Simulation summary

the (110) ScY2Mg3 surface (space group P4/mmm) (t_film = 5.2 Å) was studied in GGA-PBEsol, where its specific surface energy equals 1.01 J m-2. Within LDA, phosphorus replacing carbon (P_C) in Ti2C (space group I41/amd) (substituted fraction x = 1/8) (remark: doubtful: it includes the strain energy of another functional's geometry) is found to have an energy of substitution of 0.76 eV. Within GGA-PBEsol, a neutral missing silver atom (V_Ag) (site 5 of 7) in In2Ag7Au3 (space group P3m1) (48 atoms per supercell, pure elements as reference) is found to have a defect formation energy of 0.87 eV. Within r²SCAN, the (001) Ga4Sc2La surface (space group Immm) (t_film = 8.8 Å) is found to have a density of states within about 0.2 eV of the Fermi energy of 0.458 states/eV per atom. Within r²SCAN, AlLaF6 (space group Fm-3m) is found to have a volume of 17.7 Å3/atom. the (11-20) ZnCs4As2 surface (space group R-3m) (t_film = 15.4 Å) was studied in r²SCAN, where its specific surface energy equals 0.24 J m-2. Nitrogen replacing oxygen (N_O) (site 1 of 2) in Ni4CaO8 (space group R-3m) (substituted fraction x = 1/16) was studied in r²SCAN, where its energy of substitution equals 3.16 eV. Within HSE, Cu4PtTi (space group F-43m) is found to have a bulk modulus K of 173 GPa.